Relaxed structures from a DFT study of interstitial H in amorphous In-W oxide (In:W = 5:1)

They can include metastable forms and reference structures, such as a clean host or a free molecule. Learned potentials proposed many of the starting structures, and made any amorphous part.

A periodic cell (HIn50O105W10, charge +1), relaxed in r2SCAN:
166
Lattice="13.1703 0 0 0 13.1703 0 0 0 13.1703" pbc="T T T"
In 7.256 4.98 0.151
O 7.579 0.235 0.251
In 1.056 3.807 0.31
In 2.632 6.765 0.362
O 2.6 13.023 0.477
O 7.317 10.312 0.574
In 6.034 8.632 0.697
In 3.2 10.909 0.67
O 10.241 8.854 0.799
O 0.789 5.872 0.868
O 11.203 5.943 0.856
O 4.522 7.231 0.889
O 5.444 4.389 0.978
In 10.573 3.76 1.113
In 9.277 6.911 1.141
In 6.184 11.969 1.28
O 7.119 6.963 1.475
O 2.398 2.961 1.681
O 8.8 4.757 1.712
O 0.367 0.6 1.787
O 12.564 3.637 1.767
O 2.122 8.14 1.84
In 5.41 2.405 1.931
O 4.919 10.177 1.863
O 1.515 10.61 1.873
O 10.405 1.895 2.105
O 11.705 10.843 2.17
O 7.399 2.316 2.27
O 4.811 0.203 2.397
O 12.666 8.304 2.385
In 2.604 0.901 2.472
O 3.227 5.273 2.519
In 5.299 6.023 2.461
In 12.637 5.96 2.519
W 11.064 9.254 2.705
In 0.208 11.96 2.918
In 8.806 0.94 2.973
O 9.94 7.6 2.983
O 9.283 10.279 2.989
In 12.332 1.935 3.056
O 7.341 12.454 3.071
W 1.383 8.96 3.222
W 2.437 3.92 3.401
O 4.003 2.535 3.483
In 8.018 3.87 3.55
O 6.073 4.534 3.822
O 0.903 4.799 3.757
O 1.338 2.245 3.88
O 2.989 9.473 3.998
O 5.204 7.298 4.083
In 5.026 9.359 4.06
O 2.126 12.816 4.072
O 12.499 0.136 4.27
O 6.945 10.025 4.28
O 0.614 10.386 4.279
W 8.402 11.117 4.33
O 9.598 12.671 4.309
O 11.865 5.869 4.427
O 1.052 7.657 4.442
In 5.573 12.972 4.354
O 11.299 9.291 4.454
O 8.541 2.086 4.759
O 11.597 2.824 4.812
In 9.982 6.568 4.757
O 9.064 4.8 5.042
O 3.094 4.203 5.12
In 5.059 3.342 5.215
O 4.628 11.332 5.248
In 2.533 11.139 5.297
O 5.757 1.473 5.549
In 1.022 0.965 5.561
In 12.843 4.328 5.57
O 9.19 10.582 5.802
O 7.133 12.238 5.794
In 11.09 12.984 5.814
In 9.891 3.115 6.104
In 5.223 6.723 6.078
O 9.667 7.848 6.246
O 5.129 8.877 6.386
In 7.603 1.09 6.533
In 1.113 7.674 6.546
In 10.84 9.486 6.582
O 1.152 3.042 6.7
O 5.007 4.668 6.838
O 2.053 9.594 6.777
O 11.787 11.281 6.792
O 1.778 12.416 6.826
O 12.604 0.737 6.91
O 3.143 6.841 6.88
O 7.093 6.435 6.987
In 6.006 10.768 6.95
O 9.69 0.826 7.101
O 0.49 5.743 7.07
In 2.558 4.746 7.16
O 8.135 3.037 7.338
O 11.508 3.872 7.276
O 12.662 8.735 7.627
In 0.424 10.771 7.581
In 6.901 4.559 7.917
In 8.486 7.648 7.897
In 3.719 8.758 7.985
O 7.522 9.699 8.034
O 3.772 1.331 8.079
In 12.879 2.245 8.186
O 6.375 0.432 8.286
In 12.067 5.289 8.677
O 9.988 9.392 8.656
O 4.63 10.569 8.653
O 10.34 6.693 8.754
In 2.389 12.85 8.808
O 5.849 3.014 8.984
O 8.752 11.932 9.011
In 9.861 0.521 9.149
W 5.163 1.412 9.188
O 2.621 4.667 9.245
O 5.206 7.284 9.309
O 1.188 1.215 9.393
O 2.347 8.141 9.408
O 1.352 11.085 9.402
In 11.605 8.265 9.486
O 11.147 2.042 9.623
W 8.416 10.304 9.592
O 13.149 3.638 9.748
O 7.528 5.599 9.669
O 12.989 6.624 10.028
O 7.969 8.025 10.012
O 11.366 12.345 9.954
O 3.981 12.926 10.209
In 1.972 2.914 10.258
O 10.784 4.603 10.29
In 1.937 6.303 10.29
In 9.408 6.074 10.57
W 6.379 6.992 10.566
O 6.952 10.659 10.581
O 4.017 2.392 10.72
In 1.562 9.489 10.797
In 4.861 10.997 10.754
O 6.148 0.828 10.904
O 12.472 9.708 10.86
O 8.842 0.966 10.985
O 9.67 10.219 11.064
W 11.582 3.075 11.155
W 11.789 11.371 11.35
O 10.949 7.491 11.512
O 5.76 5.539 11.591
O 5.982 8.28 11.766
O 3.196 10.142 11.858
O 0.179 11.989 11.947
W 7.455 1.348 12.018
O 12.372 1.671 11.993
O 1.352 7.604 11.978
O 12.726 4.333 12.101
In 3.908 0.657 12.177
In 4.506 3.895 12.207
O 2.702 5.025 12.156
H 10.615 8.132 12.165
O 1.872 2.213 12.275
O 7.499 3.11 12.274
O 10.213 3.186 12.322
O 8.466 6.343 12.367
In 12.613 6.446 12.369
O 4.93 11.953 12.732
O 10.769 11.751 12.775
In 0.694 0.589 12.929
O 5.18 1.985 13.092
In 9.196 10.415 13.126

A periodic cell (HIn50O105W10, charge +1), relaxed in HSE06:
166
Lattice="13.1703 0 0 0 13.1703 0 0 0 13.1703" pbc="T T T"
In 7.263 4.98 0.146
O 7.555 0.229 0.221
In 1.044 3.815 0.314
In 2.626 6.792 0.341
O 2.605 13.045 0.476
O 7.311 10.306 0.567
In 6.029 8.622 0.696
In 3.202 10.933 0.663
O 10.233 8.841 0.819
O 0.797 5.87 0.863
O 11.212 5.934 0.866
O 4.503 7.238 0.916
O 5.469 4.404 0.985
In 10.567 3.741 1.111
In 9.286 6.893 1.157
In 6.18 11.958 1.28
O 7.123 6.963 1.462
O 2.348 2.971 1.71
O 8.805 4.741 1.708
O 0.364 0.596 1.791
O 12.551 3.628 1.761
O 4.912 10.177 1.832
In 5.423 2.42 1.938
O 2.09 8.121 1.851
O 1.523 10.609 1.863
O 10.402 1.89 2.122
O 11.699 10.831 2.183
O 7.397 2.294 2.301
O 4.819 0.187 2.412
O 12.658 8.309 2.399
In 2.615 0.903 2.485
In 12.64 5.939 2.506
In 5.312 6.025 2.466
O 3.268 5.242 2.592
W 11.066 9.249 2.713
In 0.204 11.961 2.91
In 8.814 0.938 3.002
O 9.932 7.605 2.99
O 9.28 10.281 3.001
In 12.329 1.937 3.062
O 7.351 12.453 3.068
W 1.386 8.973 3.217
W 2.436 3.905 3.42
O 4.001 2.523 3.465
In 8.02 3.867 3.543
O 6.079 4.513 3.804
O 0.913 4.79 3.756
O 1.336 2.226 3.9
O 2.993 9.488 3.975
O 5.232 7.3 4.091
In 5.02 9.351 4.064
O 2.11 12.811 4.063
O 12.481 0.132 4.262
O 6.923 10.049 4.254
O 0.619 10.396 4.26
W 8.393 11.109 4.325
O 9.578 12.661 4.34
O 11.872 5.858 4.404
O 1.061 7.695 4.447
In 5.586 12.961 4.358
O 11.288 9.293 4.452
O 8.562 2.095 4.766
O 11.597 2.833 4.812
In 10.006 6.575 4.753
O 9.079 4.814 5.005
O 3.081 4.14 5.149
In 5.062 3.34 5.202
O 4.621 11.334 5.248
In 2.533 11.148 5.287
In 1 0.951 5.548
O 5.783 1.48 5.518
In 12.834 4.333 5.568
O 9.163 10.535 5.78
O 7.122 12.23 5.809
In 11.086 12.985 5.819
In 9.888 3.148 6.09
In 5.236 6.729 6.085
O 9.735 7.81 6.279
O 5.118 8.875 6.389
In 7.608 1.101 6.532
In 1.104 7.684 6.54
In 10.836 9.496 6.588
O 1.12 3.069 6.702
O 5.051 4.687 6.792
O 2.044 9.599 6.767
O 11.79 11.283 6.786
O 1.774 12.417 6.821
O 12.596 0.753 6.896
O 3.134 6.842 6.878
In 6.004 10.753 6.947
O 7.1 6.46 7.011
O 9.676 0.798 7.115
In 2.514 4.762 7.149
O 0.473 5.765 7.052
O 8.139 3.056 7.313
O 11.498 3.889 7.271
O 12.664 8.754 7.636
In 0.426 10.776 7.578
In 6.913 4.572 7.903
In 8.508 7.656 7.897
In 3.703 8.771 7.97
O 7.526 9.7 8.032
O 3.788 1.329 8.075
In 12.878 2.256 8.172
O 6.391 0.502 8.312
O 4.63 10.563 8.645
In 12.057 5.288 8.681
O 9.979 9.382 8.659
O 10.345 6.692 8.783
In 2.389 12.866 8.799
O 5.811 3.057 8.961
In 9.876 0.499 9.146
O 8.752 11.911 9.057
W 5.157 1.456 9.19
O 2.575 4.675 9.23
O 5.203 7.251 9.341
O 1.204 1.241 9.358
O 2.371 8.152 9.42
O 1.358 11.096 9.389
In 11.603 8.266 9.486
O 11.154 2.026 9.629
W 8.395 10.287 9.602
O 13.135 3.628 9.743
O 7.54 5.581 9.677
O 12.994 6.626 10.005
O 7.953 8.008 9.999
O 11.357 12.326 9.976
O 3.981 12.945 10.206
In 1.966 2.921 10.256
O 10.783 4.587 10.288
In 1.931 6.316 10.277
In 9.415 6.055 10.575
W 6.389 6.963 10.566
O 6.922 10.637 10.561
O 4.008 2.407 10.714
In 4.845 11.024 10.739
In 1.577 9.498 10.784
O 6.145 0.894 10.914
O 12.481 9.719 10.859
O 8.86 0.957 10.973
W 11.599 3.068 11.141
O 9.629 10.169 11.067
W 11.804 11.367 11.362
O 10.977 7.481 11.518
O 5.791 5.502 11.589
O 6.006 8.22 11.785
O 3.187 10.174 11.851
W 7.488 1.339 12.003
O 12.394 1.683 11.98
O 1.349 7.605 11.963
O 0.162 12.022 11.959
O 12.739 4.338 12.085
In 3.917 0.666 12.177
In 4.491 3.913 12.222
O 2.718 5.058 12.152
H 10.636 8.109 12.175
O 1.858 2.241 12.273
O 7.525 3.076 12.327
O 10.251 3.176 12.32
O 8.508 6.311 12.38
In 12.618 6.433 12.37
O 4.929 11.972 12.724
O 10.761 11.696 12.768
In 0.703 0.614 12.945
O 5.084 2.037 13.124
In 9.185 10.367 13.117

A periodic cell (In50O105W10), relaxed in r2SCAN:
165
Lattice="13.1703 0 0 0 13.1703 0 0 0 13.1703" pbc="T T T"
In 7.253 4.971 0.148
O 7.584 0.244 0.26
In 1.011 3.855 0.288
In 2.603 6.791 0.349
O 2.607 13.045 0.467
O 7.361 10.285 0.552
In 6.043 8.624 0.682
In 3.216 10.925 0.68
O 0.743 5.913 0.85
O 11.172 5.923 0.885
O 4.511 7.236 0.87
O 10.219 8.88 0.938
O 5.442 4.394 0.98
In 10.557 3.757 1.114
In 9.285 6.927 1.117
In 6.229 11.944 1.278
O 7.117 6.974 1.495
O 2.358 2.986 1.671
O 12.552 3.626 1.749
O 8.777 4.748 1.71
O 0.375 0.596 1.784
In 5.414 2.403 1.931
O 2.13 8.14 1.857
O 4.952 10.174 1.871
O 1.528 10.618 1.871
O 10.4 1.883 2.099
O 11.688 10.849 2.25
O 7.397 2.308 2.281
O 4.822 0.194 2.389
In 5.298 6.033 2.449
O 12.682 8.321 2.416
In 2.602 0.914 2.47
O 3.228 5.288 2.516
In 12.604 5.985 2.521
W 11.049 9.247 2.751
In 0.217 11.959 2.918
In 8.804 0.932 2.977
In 12.333 1.93 3.046
O 9.972 7.546 2.998
O 9.275 10.231 3.111
O 7.346 12.429 3.086
W 1.377 8.952 3.236
W 2.423 3.933 3.378
O 3.987 2.533 3.46
In 8.016 3.875 3.554
O 0.886 4.803 3.722
O 6.065 4.532 3.816
O 1.331 2.247 3.879
O 2.997 9.49 3.993
O 5.198 7.295 4.081
In 5.034 9.357 4.054
O 2.136 12.82 4.073
O 12.504 0.134 4.269
O 0.622 10.386 4.285
O 9.601 12.678 4.315
In 5.57 12.975 4.348
O 6.94 10.029 4.404
W 8.404 11.127 4.403
O 11.88 5.876 4.455
O 1.084 7.656 4.463
O 11.305 9.232 4.508
O 8.536 2.087 4.759
O 11.593 2.824 4.793
In 9.992 6.567 4.792
O 9.076 4.79 5.047
O 3.079 4.205 5.104
In 5.041 3.344 5.203
In 2.532 11.134 5.303
O 4.626 11.341 5.253
O 5.747 1.48 5.541
In 1.026 0.964 5.561
In 12.854 4.309 5.559
O 7.124 12.268 5.813
In 11.099 12.963 5.818
O 9.219 10.662 5.884
In 9.895 3.102 6.106
In 5.21 6.713 6.077
O 9.569 7.898 6.208
O 5.109 8.866 6.38
In 7.598 1.105 6.537
In 1.1 7.663 6.572
In 10.837 9.461 6.611
O 1.162 3.017 6.699
O 4.993 4.652 6.838
O 2.05 9.583 6.786
O 11.801 11.265 6.794
O 1.783 12.41 6.83
O 12.608 0.729 6.908
O 3.141 6.832 6.889
In 6.002 10.749 6.925
O 0.507 5.715 7.04
O 7.075 6.418 6.983
O 9.702 0.845 7.087
In 2.563 4.734 7.16
O 8.126 3.042 7.337
O 11.522 3.849 7.263
In 0.424 10.749 7.601
O 12.653 8.722 7.659
In 6.899 4.561 7.937
In 8.483 7.608 7.909
In 3.725 8.75 7.987
O 7.51 9.689 8.003
O 3.782 1.336 8.082
In 12.88 2.232 8.193
O 6.391 0.47 8.304
O 9.978 9.377 8.646
O 4.632 10.569 8.644
In 12.056 5.288 8.652
O 10.337 6.669 8.681
In 2.404 12.84 8.807
O 8.749 11.94 8.937
O 5.838 3.039 9.015
In 9.883 0.508 9.136
W 5.163 1.428 9.202
O 2.64 4.652 9.245
O 5.243 7.264 9.301
O 1.199 1.2 9.397
O 2.404 8.132 9.439
O 1.378 11.076 9.405
W 8.414 10.315 9.541
O 11.174 2.012 9.626
In 11.566 8.232 9.562
O 13.152 3.635 9.743
O 7.578 5.623 9.668
O 13.042 6.611 9.936
O 11.379 12.342 9.942
O 7.968 8.053 10.004
O 10.724 4.544 10.21
O 4 12.919 10.208
In 1.966 2.912 10.252
In 1.931 6.289 10.292
In 9.48 6.135 10.611
W 6.408 6.982 10.568
O 6.962 10.681 10.553
O 4.008 2.378 10.731
In 4.875 10.981 10.75
In 1.582 9.477 10.802
O 6.153 0.833 10.918
O 12.512 9.728 10.854
O 8.861 0.947 10.979
O 9.678 10.266 10.991
W 11.567 3.105 11.145
W 11.831 11.377 11.341
O 10.921 7.463 11.451
O 5.764 5.519 11.576
O 5.983 8.28 11.757
O 3.21 10.152 11.868
O 0.207 12.031 11.934
W 7.48 1.338 12.014
O 12.356 1.703 12.009
O 1.333 7.622 11.968
O 12.678 4.388 12.072
In 3.936 0.641 12.178
In 4.484 3.904 12.213
O 2.693 5.049 12.155
O 1.85 2.268 12.277
O 7.506 3.095 12.28
O 10.197 3.215 12.317
O 8.411 6.361 12.364
In 12.516 6.531 12.354
O 4.953 11.944 12.743
O 10.809 11.672 12.78
In 0.696 0.631 12.923
In 9.23 10.283 13.017
O 5.152 2.005 13.1

A periodic cell (In50O105W10), relaxed in HSE06:
165
Lattice="13.1703 0 0 0 13.1703 0 0 0 13.1703" pbc="T T T"
In 7.265 4.964 0.144
O 7.572 0.223 0.225
In 0.994 3.863 0.294
In 2.596 6.82 0.324
O 7.35 10.279 0.545
O 2.609 13.064 0.464
In 6.038 8.613 0.682
In 3.218 10.948 0.672
O 0.751 5.913 0.846
O 11.178 5.918 0.902
O 4.489 7.244 0.9
O 5.471 4.412 0.99
O 10.206 8.871 0.954
In 10.552 3.743 1.114
In 9.289 6.912 1.14
In 6.224 11.931 1.282
O 7.119 6.976 1.487
O 2.308 3 1.699
O 12.539 3.619 1.745
O 8.783 4.731 1.711
O 0.373 0.595 1.786
O 4.942 10.172 1.845
In 5.426 2.425 1.944
O 2.094 8.126 1.861
O 1.539 10.62 1.863
O 10.397 1.88 2.115
O 7.394 2.284 2.307
O 11.688 10.838 2.251
O 4.829 0.179 2.405
O 12.671 8.326 2.428
In 2.613 0.916 2.48
In 5.312 6.036 2.455
In 12.611 5.974 2.513
O 3.271 5.255 2.593
W 11.051 9.248 2.754
In 0.214 11.962 2.909
In 8.813 0.931 3.005
O 9.96 7.561 3.009
In 12.332 1.932 3.05
O 9.273 10.247 3.108
O 7.354 12.432 3.082
W 1.382 8.968 3.229
O 3.981 2.519 3.446
W 2.421 3.918 3.397
In 8.016 3.866 3.549
O 0.897 4.798 3.723
O 6.068 4.503 3.797
O 1.326 2.232 3.897
O 3 9.5 3.974
O 5.228 7.295 4.093
In 5.028 9.348 4.056
O 2.12 12.819 4.064
O 12.489 0.131 4.261
O 0.627 10.399 4.265
O 9.582 12.671 4.345
O 11.881 5.861 4.43
O 6.921 10.05 4.366
W 8.394 11.121 4.392
In 5.582 12.965 4.352
O 1.087 7.693 4.461
O 11.29 9.251 4.501
O 8.552 2.094 4.766
O 11.593 2.827 4.794
In 10.008 6.567 4.782
O 9.085 4.798 5.015
O 3.065 4.141 5.134
In 5.042 3.341 5.196
In 2.533 11.146 5.291
O 4.62 11.342 5.254
O 5.768 1.485 5.514
In 1.006 0.956 5.552
In 12.843 4.311 5.555
O 7.115 12.26 5.825
In 11.097 12.967 5.819
O 9.189 10.613 5.857
In 9.89 3.127 6.095
In 5.223 6.721 6.089
O 9.641 7.856 6.24
O 5.102 8.865 6.384
In 7.6 1.112 6.538
In 1.09 7.673 6.56
In 10.834 9.473 6.617
O 1.129 3.035 6.7
O 5.033 4.673 6.798
O 2.039 9.59 6.772
O 11.799 11.271 6.793
O 1.781 12.412 6.825
O 12.599 0.742 6.897
O 3.132 6.837 6.888
In 6.001 10.737 6.925
O 0.495 5.732 7.009
O 7.082 6.441 7.012
O 9.69 0.822 7.097
In 2.523 4.75 7.147
O 8.126 3.058 7.312
O 11.511 3.864 7.257
In 0.425 10.757 7.593
O 12.658 8.742 7.655
In 6.911 4.572 7.928
In 8.506 7.616 7.911
In 3.704 8.769 7.968
O 7.515 9.69 8.004
O 3.801 1.333 8.08
In 12.881 2.24 8.181
O 6.406 0.531 8.335
O 4.629 10.566 8.635
In 12.045 5.283 8.655
O 10.34 6.665 8.706
O 9.973 9.366 8.652
In 2.406 12.854 8.799
O 5.805 3.075 8.993
O 8.754 11.917 8.983
In 9.909 0.483 9.124
W 5.158 1.467 9.207
O 2.596 4.659 9.226
O 5.244 7.221 9.337
O 1.218 1.225 9.364
O 1.385 11.085 9.39
O 2.436 8.145 9.454
O 11.182 2 9.629
In 11.572 8.227 9.556
W 8.396 10.296 9.554
O 13.14 3.625 9.74
O 7.592 5.6 9.683
O 13.056 6.617 9.883
O 7.956 8.032 9.993
O 11.374 12.318 9.964
O 10.725 4.531 10.214
O 4.003 12.936 10.207
In 1.962 2.92 10.251
In 1.927 6.303 10.275
O 6.931 10.659 10.532
In 9.494 6.126 10.618
W 6.422 6.946 10.571
O 4.001 2.39 10.726
In 4.859 11.007 10.734
In 1.594 9.486 10.789
O 6.155 0.897 10.94
O 12.522 9.738 10.855
O 8.891 0.933 10.957
O 9.633 10.215 11.002
W 11.583 3.099 11.132
O 10.956 7.441 11.436
W 11.844 11.371 11.355
O 5.798 5.476 11.58
O 6.013 8.215 11.778
O 1.326 7.623 11.95
O 3.202 10.182 11.86
W 7.528 1.319 11.996
O 12.375 1.715 11.997
O 0.189 12.06 11.951
O 12.688 4.395 12.058
O 2.708 5.085 12.146
In 3.948 0.648 12.179
In 4.466 3.925 12.233
O 1.828 2.3 12.273
O 7.53 3.046 12.343
O 10.233 3.205 12.317
O 8.458 6.325 12.384
In 12.516 6.518 12.366
O 4.951 11.961 12.738
O 10.8 11.627 12.771
In 0.704 0.656 12.937
In 9.218 10.25 13.022
O 5.019 2.066 13.149

A periodic cell (HIn50O105W10, charge +1), relaxed in r2SCAN:
166
Lattice="13.1703 0 0 0 13.1703 0 0 0 13.1703" pbc="T T T"
In 7.245 4.98 0.153
O 7.593 0.263 0.275
In 1.024 3.849 0.265
In 2.606 6.791 0.346
O 2.618 13.025 0.447
O 7.371 10.29 0.564
In 6.052 8.631 0.694
In 3.23 10.912 0.678
O 0.734 5.902 0.818
O 11.169 5.915 0.878
O 4.503 7.262 0.883
O 10.216 8.876 0.945
O 5.437 4.399 0.985
In 10.558 3.773 1.104
In 9.284 6.928 1.115
In 6.241 11.949 1.279
O 7.117 6.974 1.497
O 0.398 0.546 1.74
O 2.362 2.97 1.657
O 12.563 3.607 1.731
O 8.775 4.751 1.713
In 5.414 2.411 1.93
O 2.102 8.033 1.94
O 4.963 10.179 1.895
O 1.555 10.561 1.881
O 10.404 1.931 2.148
O 11.685 10.829 2.234
O 7.389 2.315 2.316
O 4.827 0.202 2.382
In 2.619 0.898 2.436
In 5.295 6.043 2.447
O 12.672 8.298 2.441
O 3.223 5.279 2.492
In 12.614 5.986 2.498
W 11.049 9.235 2.758
In 0.225 11.918 2.891
In 8.797 0.958 2.993
In 12.378 1.877 2.951
O 9.969 7.545 3.003
O 9.263 10.224 3.119
O 7.338 12.418 3.103
W 1.381 8.92 3.281
W 2.43 3.928 3.358
O 3.979 2.53 3.458
In 8.017 3.899 3.562
O 0.888 4.801 3.715
O 1.309 2.233 3.849
O 6.063 4.547 3.827
O 2.994 9.445 4.034
O 5.204 7.304 4.077
In 5.039 9.365 4.055
O 2.164 12.81 4.056
O 12.485 0.107 4.216
O 0.626 10.391 4.3
O 9.588 12.696 4.281
In 5.555 12.976 4.35
O 11.833 5.792 4.408
W 8.393 11.127 4.397
O 1.032 7.659 4.531
O 11.3 9.252 4.52
O 6.953 10.008 4.466
O 8.571 2.129 4.79
O 11.654 2.771 4.833
In 9.996 6.595 4.807
O 3.077 4.208 5.083
O 9.078 4.815 5.061
In 5.04 3.347 5.199
O 4.614 11.338 5.249
In 2.52 11.127 5.312
In 1.092 0.936 5.511
O 5.758 1.486 5.528
H 11.976 2.095 5.502
In 12.92 4.41 5.58
O 7.114 12.27 5.815
In 11.053 12.88 5.785
O 9.274 10.742 5.876
In 5.218 6.722 6.068
In 9.803 3.181 6.21
O 9.565 7.93 6.212
O 5.114 8.865 6.39
In 7.597 1.095 6.538
O 12.474 1.027 6.623
In 1.131 7.688 6.637
In 10.842 9.491 6.627
O 1.176 3.063 6.687
O 4.967 4.653 6.842
O 2.074 9.609 6.814
O 1.718 12.442 6.824
O 3.157 6.838 6.896
In 6.011 10.743 6.92
O 11.822 11.309 6.867
O 7.069 6.409 6.994
O 9.698 0.846 7.081
O 0.516 5.748 7.093
O 11.52 3.894 7.206
In 2.608 4.741 7.17
O 8.068 3.041 7.389
In 0.438 10.724 7.645
O 12.652 8.734 7.674
In 8.48 7.608 7.91
In 6.846 4.575 7.978
In 3.757 8.746 8.014
O 7.522 9.692 8.001
O 3.798 1.305 8.074
In 12.9 2.233 8.18
O 6.417 0.487 8.318
O 9.985 9.377 8.646
O 4.641 10.579 8.649
In 12.051 5.285 8.667
O 10.333 6.663 8.683
In 2.439 12.828 8.797
O 8.753 11.936 8.94
O 5.805 3.045 9.038
In 9.872 0.509 9.136
W 5.169 1.417 9.212
O 1.2 1.193 9.334
O 2.652 4.65 9.256
O 5.234 7.285 9.318
O 2.355 8.131 9.398
O 1.413 11.088 9.421
W 8.421 10.312 9.544
O 11.19 2.008 9.578
In 11.554 8.227 9.575
O 13.155 3.632 9.727
O 7.566 5.628 9.684
O 11.383 12.345 9.939
O 13.031 6.597 9.972
O 7.967 8.057 10.004
In 1.968 2.9 10.237
O 10.704 4.515 10.192
O 4.018 12.914 10.21
In 1.931 6.288 10.29
In 9.476 6.118 10.613
W 6.407 6.997 10.582
O 6.975 10.678 10.563
O 3.997 2.361 10.736
In 1.588 9.476 10.808
O 12.517 9.722 10.833
In 4.891 10.971 10.757
O 6.16 0.835 10.929
O 8.869 0.955 10.984
O 9.696 10.266 10.991
W 11.563 3.084 11.134
W 11.819 11.365 11.332
O 10.907 7.451 11.457
O 5.752 5.534 11.584
O 5.992 8.295 11.769
O 3.228 10.135 11.868
O 0.208 11.995 11.926
W 7.49 1.347 12.021
O 12.351 1.663 11.963
O 1.353 7.624 11.965
O 12.665 4.36 12.061
In 3.96 0.63 12.181
In 4.487 3.902 12.206
O 2.691 5.037 12.162
O 1.834 2.255 12.255
O 7.511 3.103 12.287
O 10.204 3.186 12.317
In 12.516 6.518 12.334
O 8.404 6.363 12.362
O 4.968 11.932 12.748
O 10.809 11.676 12.778
In 0.706 0.603 12.876
In 9.238 10.283 13.019
O 5.157 2.011 13.101

A periodic cell (HIn50O105W10, charge +1), relaxed in HSE06:
166
Lattice="13.1703 0 0 0 13.1703 0 0 0 13.1703" pbc="T T T"
O 7.58 0.24 0.238
In 7.258 4.971 0.15
In 1.015 3.861 0.267
In 2.601 6.816 0.327
O 2.619 13.043 0.446
O 7.361 10.281 0.556
In 6.049 8.618 0.696
In 3.232 10.932 0.671
O 0.736 5.907 0.812
O 11.173 5.905 0.893
O 4.486 7.264 0.909
O 5.47 4.413 1
O 10.203 8.866 0.964
In 10.556 3.757 1.102
In 9.29 6.911 1.136
In 6.238 11.935 1.283
O 7.121 6.973 1.491
O 0.394 0.544 1.741
O 2.309 2.978 1.686
O 12.554 3.598 1.721
O 8.781 4.729 1.716
In 5.43 2.427 1.944
O 2.074 8.029 1.934
O 4.956 10.175 1.869
O 1.562 10.564 1.867
O 10.408 1.923 2.161
O 11.686 10.816 2.237
O 7.39 2.287 2.347
O 4.838 0.184 2.397
In 2.636 0.898 2.443
In 5.309 6.042 2.454
In 12.619 5.975 2.489
O 12.662 8.301 2.452
O 3.26 5.248 2.559
W 11.05 9.234 2.763
In 0.222 11.919 2.877
In 8.815 0.958 3.027
In 12.385 1.88 2.951
O 9.959 7.556 3.013
O 9.263 10.239 3.119
O 7.351 12.42 3.101
W 1.384 8.934 3.267
O 3.975 2.516 3.442
W 2.427 3.912 3.375
In 8.017 3.891 3.559
O 0.895 4.792 3.713
O 6.067 4.52 3.816
O 1.307 2.213 3.87
In 5.033 9.357 4.048
O 2.997 9.458 4.006
O 2.15 12.8 4.039
O 5.228 7.304 4.087
O 12.475 0.104 4.209
O 0.633 10.399 4.276
O 9.573 12.688 4.318
O 11.841 5.79 4.39
O 6.935 10.027 4.427
W 8.386 11.12 4.39
In 5.571 12.967 4.354
O 1.044 7.692 4.522
O 11.286 9.264 4.514
O 8.594 2.137 4.801
O 11.661 2.78 4.831
In 10.014 6.594 4.797
O 9.085 4.826 5.032
O 3.064 4.147 5.106
In 5.038 3.344 5.194
O 4.611 11.338 5.246
In 2.526 11.131 5.296
In 1.065 0.904 5.488
O 5.782 1.493 5.502
H 11.976 2.11 5.496
In 12.911 4.42 5.58
O 7.106 12.263 5.828
In 11.054 12.893 5.79
O 9.239 10.687 5.857
In 5.225 6.73 6.077
In 9.792 3.216 6.205
O 9.634 7.884 6.247
O 5.107 8.866 6.393
In 7.598 1.102 6.544
O 12.476 1.032 6.622
In 1.118 7.701 6.619
In 10.837 9.499 6.634
O 1.144 3.107 6.697
O 4.986 4.675 6.809
O 2.062 9.616 6.798
O 1.723 12.442 6.813
O 3.146 6.846 6.892
In 6.01 10.731 6.92
O 11.82 11.312 6.852
O 7.068 6.431 7.021
O 9.685 0.823 7.095
O 0.497 5.777 7.072
O 11.502 3.916 7.198
In 2.579 4.761 7.161
O 8.06 3.061 7.364
In 0.437 10.734 7.633
O 12.655 8.757 7.675
In 8.497 7.612 7.913
In 6.846 4.587 7.971
In 3.737 8.764 7.995
O 7.527 9.693 8.003
O 3.814 1.297 8.071
In 12.908 2.251 8.165
O 6.428 0.543 8.349
O 4.641 10.574 8.64
In 12.041 5.286 8.669
O 10.335 6.662 8.709
O 9.98 9.369 8.654
In 2.435 12.846 8.789
O 5.767 3.076 9.012
O 8.756 11.916 8.987
In 9.901 0.486 9.128
W 5.16 1.452 9.217
O 2.612 4.664 9.245
O 1.219 1.224 9.302
O 5.231 7.248 9.353
O 2.384 8.148 9.412
O 1.415 11.1 9.402
O 11.202 2 9.575
In 11.556 8.226 9.575
W 8.405 10.296 9.556
O 13.144 3.629 9.723
O 7.575 5.606 9.696
O 13.038 6.603 9.941
O 7.954 8.035 9.993
O 11.378 12.32 9.958
In 1.964 2.912 10.237
O 10.706 4.505 10.195
O 4.019 12.931 10.209
In 1.925 6.307 10.275
O 6.947 10.655 10.543
In 9.487 6.109 10.62
W 6.416 6.962 10.584
O 3.992 2.372 10.73
In 4.876 10.998 10.741
In 1.601 9.487 10.795
O 12.527 9.73 10.839
O 6.162 0.9 10.95
O 8.902 0.943 10.963
O 9.656 10.22 11.002
W 11.581 3.08 11.12
W 11.83 11.358 11.347
O 10.934 7.433 11.448
O 5.781 5.493 11.588
O 6.021 8.231 11.791
O 12.37 1.674 11.945
O 1.356 7.627 11.948
O 3.22 10.169 11.858
O 0.189 12.026 11.94
W 7.538 1.325 12.002
O 12.675 4.364 12.046
In 3.97 0.636 12.182
In 4.468 3.919 12.23
O 2.7 5.063 12.167
O 1.815 2.282 12.251
O 10.24 3.175 12.314
In 12.516 6.503 12.337
O 7.532 3.052 12.351
O 8.449 6.325 12.383
O 4.967 11.948 12.743
O 10.801 11.632 12.771
In 0.713 0.628 12.89
In 9.226 10.249 13.024
O 5.018 2.068 13.153
